formula  system  method  remark  result
6-cation-layer brookite TiO2(111) slab in vacuum  bare slab, Miller indices for a 9.2 × 5.4 × 5.1 Å cell  r2SCAN+rVV10  the same calculation in HSE06 missed its lab check; the k-mesh can miss a band edge  IP (bulk VBM, average of both sides) 7.61 eV
a free-standing (100) film of 6 cation layers cut from polar orthorhombic (Pca21) ZrO2  polar axis c, with 1 × (3 O replaced by 2 N) on each face per 26 Å² cell  r2SCAN+rVV10  not checked against measurements; the k-mesh can miss a band edge  VBM depth below the mean vacuum level of the two faces 6.86 eV; mean electron affinity of the two faces 3.70 eV
isolated slab with 6 metal-atom layers built from bulk P21/c Hf0.5Zr0.5O2 in the (111) orientation  Hf and Zr in alternate planes, bare, doped with 1 Ge for Hf per 49 Å² cell, dopants in the second cation layer  r2SCAN+rVV10  not checked against measurements; the k-mesh can miss a band edge  ionisation potential of the dopant-side surface 7.12 eV; ionization energy at the surface far from the dopants 7.00 eV; electron affinity of the surface near the dopants 3.01 eV; far-side electron affinity 2.89 eV; calculated bandgap (counting any surface states) 4.11 eV
substrate-free Hf0.5Zr0.5O2 film with a thickness of 6 cation layers, cut parallel to the (100) plane of the polar Pca21 crystal  [001] polar axis, layer-by-layer Hf/Zr ordering, biaxial strain ε = +3%, adsorbate-free  one-shot HSE06 on r2SCAN+rVV10 orbitals and geometries  this method missed its lab check; it may have no barrier to the lower form; only metastable; the k-mesh can miss a band edge  bulk-referenced ionization potential of the positively polarized surface 8.01 eV
free-standing GeO2(110) thin film (rutile, P42/mnm, 6 cation layers)  p(2×1), clean surfaces, 2 substitutional Y at Ge sites with 1 O vacancy per 36 Å² cell, dopants in the middle of the film  one-shot HSE06 on r2SCAN+rVV10 orbitals and geometries  not checked against measurements; the k-mesh can miss a band edge  ionization potential (IP) at the face with the higher vacuum level 9.10 eV; IP (surface with the lower vacuum level) 8.65 eV; electron affinity (E_vac − EC), higher-E_vac face 5.98 eV; electron affinity (EA) on the lower-vacuum-level side 5.53 eV; calculated bandgap (counting any surface states) 3.12 eV
substrate-free Hf0.5Zr0.5O2 film with a thickness of 6 cation layers, cut parallel to the (001) plane of the polar Pca21 crystal  c-axis polar, Hf and Zr planes alternating, (1×2) cell, 2 OH⁻ adsorbed at the positive polar face and 2 H⁺ at the negative polar face, 2 Sm substituted for Hf and 1 O vacancy in each 53 Å² cell, dopants in the first cation layer of the negative polar face  one-shot HSE06 on r2SCAN+rVV10 orbitals and geometries  not checked against measurements; includes a lasting rearrangement of the host; sensitive to the arrangement of H; the k-mesh can miss a band edge; 4f levels left out  ionisation energy EI on the P+ side 7.54 eV; ionization energy (IE) at the face with negative polarization charge 7.31 eV; electron affinity of the positive polar surface 2.19 eV; E_vac − E_CBM at the negative polar face 1.95 eV; calculated bandgap (counting any surface states) 5.35 eV
isolated slab with 6 metal-atom layers built from bulk P21/c Hf0.5Zr0.5O2 in the (001) orientation  Hf and Zr in alternate planes, 2×1 cell, bare, doped with 2 Gd for Hf and 1 O vacancy per 53 Å² cell, dopants in the outermost cation layer at the face with the lower vacuum level before doping  one-shot HSE06 on r2SCAN+rVV10 orbitals and geometries  not checked against measurements; the k-mesh can miss a band edge; 4f levels left out  vacuum level minus VBM at the face whose vacuum level was higher before doping 8.62 eV; IP (face with the lower vacuum level prior to doping) 7.39 eV; electron affinity at the face with the higher pre-doping vacuum level 3.66 eV; EA at the face with the lower vacuum level prior to doping 2.43 eV; calculated bandgap (counting any surface states) 4.96 eV
free-standing fluorite-type CeO2 (Fm-3m) nanosheet with (110) faces and 8 cation layers  HCl uptake: 2 per 42 Å² per face  r2SCAN+rVV10  not checked against measurements; sensitive to the arrangement of H; the k-mesh can miss a band edge  ionization potential (IP) at the face with the higher vacuum level 7.53 eV; IP (surface with the lower vacuum level) 7.34 eV; electron affinity (E_vac − EC), higher-E_vac face 5.60 eV; electron affinity (EA) on the lower-vacuum-level side 5.41 eV; calculated bandgap (counting any surface states) 1.93 eV
substrate-free Hf0.5Zr0.5O2 film with a thickness of 6 cation layers, cut parallel to the (010) plane of the polar Pca21 crystal  polar axis c, Hf and Zr in alternate planes, 2×1 cell, bare, doped with 1 La for Hf and 1 interstitial H per 53 Å² cell, dopants in the middle layers  r2SCAN+rVV10  not checked against measurements; the doped film is only metastable; includes a lasting rearrangement of the host; the k-mesh can miss a band edge  ionization potential (IP) at the face with the higher vacuum level 8.17 eV; IP (surface with the lower vacuum level) 7.74 eV; electron affinity (E_vac − EC), higher-E_vac face 4.37 eV; electron affinity (EA) on the lower-vacuum-level side 3.94 eV; calculated bandgap (counting any surface states) 3.80 eV
isolated slab with 6 metal-atom layers built from bulk P21/c Hf0.5Zr0.5O2 in the (001) orientation  Hf/Zr alternating planes, 2×1 cell, bare surfaces, 1 Ba_Hf and 1 V_O per 53 Å² cell, dopants in the central layers  r2SCAN+rVV10  not checked against measurements; the k-mesh can miss a band edge  vacuum level minus VBM at the face whose vacuum level was higher before doping 7.23 eV; IP (face with the lower vacuum level prior to doping) 7.35 eV; electron affinity at the face with the higher pre-doping vacuum level 3.70 eV; EA at the face with the lower vacuum level prior to doping 3.83 eV; calculated bandgap (counting any surface states) 3.53 eV
free-standing (10-11) film of 6 cation layers cut from hexagonal (P-3m1) La2O3  indexed with a = 3.9 Å, b = 3.9 Å, c = 6.1 Å, (2×1) slab, each surface with 3 adsorbed HF per 55 Å²  one-shot HSE06 on r2SCAN+rVV10 orbitals and geometries  not checked against measurements; sensitive to the arrangement of H; the k-mesh can miss a band edge  VBM depth below the mean vacuum level of the two faces 6.96 eV; mean electron affinity of the two faces 1.40 eV; calculated bandgap (counting any surface states) 5.56 eV
isolated slab with 6 metal-atom layers built from bulk P42/nmc HfO2 in the (001) orientation  Miller indices refer to a 3.6 × 3.6 × 5.2 Å cell, 1 O per 25 Å² cell on each surface replaced by 2 Cl each  r2SCAN+rVV10  not checked against measurements; it may have no barrier to the lower form; only metastable; the k-mesh can miss a band edge  VBM depth below the mean vacuum level of the two faces 7.88 eV; mean electron affinity of the two faces 4.32 eV